{"compound": "Ti3CN2", "space_group": "#164", "method": "PET-OMAD-S (machine-learned potential)", "remark": "without LO-TO splitting", "top optical phonon [cm-1]": 676}
{"compound": "beta-lithium sulfate (001)", "system": "film 8.0 angstroms in thickness", "method": "LDA", "remark": "doubtful: it includes the strain energy of another functional's geometry", "surface energy [J/m2]": 0.33}
{"compound": "CdZnTe2", "space_group": "R3m", "method": "PET-MAD-S 1.6 (machine-learned potential)", "volume [Å³/atom]": 31.7}
{"compound": "Mg2BeCd2Te5", "space_group": "#160", "method": "PET-OMat-S (machine-learned potential)", "energy of formation [eV/atom]": -0.56}
{"compound": "VTaO4", "space_group": "#119", "method": "GGA-PBEsol", "energy of formation [eV/atom]": -2.64}
{"compound": "4H-zinc sulfide (10-10)", "system": "film 6.7 angstroms in thickness", "method": "r²SCAN", "electron affinity [eV]": 3.59, "observed": "ZnS (zincblende, F-43m): electron affinity = 3.9 eV"}
{"compound": "GeSb2Se2Te2", "system": "neutral selenium monovacancy (next to 3 Sb) in a sheet, 28-atom host supercell", "method": "rVV10", "height between the outermost atoms [Å]": 11.02, "mean outward shift of the defect site's first shell of neighbours [Å]": -0.074, "largest shift of a host atom [Å]": 0.191}
{"compound": "MoSTe", "space_group": "Cm", "system": "sheet, 2 layers", "method": "HSE06@PBE", "remark": "doubtful", "ionization energy [eV]": 4.62}
{"compound": "GaAl3PAs3", "space_group": "#6", "method": "GW (G₀W₀@PBE)", "calculated band gap [eV]": 2.03}
{"compound": "ZnWO4 (zinc tungstate)", "space_group": "#216", "system": "vanadium at the tungsten position, doped with 25% vanadium", "method": "PBE+U", "calculated widest gap near the Fermi level [eV]": 4.111, "calculated gap between filled and empty levels [eV]": 0.000}
{"compound": "chalcopyrite CuInSe2", "space_group": "I-42d", "system": "(110) surface, 6.2 Å film", "method": "PET-OMat-S (machine-learned potential)", "surface energy [J/m2]": 0.31}
{"compound": "ZnCd3Ge2Si2O12", "space_group": "P1", "method": "GGA-PBEsol", "energy of formation [eV/atom]": -1.72}